First-principles data

DFT (r2SCAN) run on (021) orthorhombic TaGa₂ surface in Cmcm, orthorhombic finished: work function = 4.28 eV